Computed values

Within rev-vdW-DF2, atomic Si adsorbed on Ru(10-11) is found to have a shortest bond from adsorbate Si to surface Ru of 2.39 Å.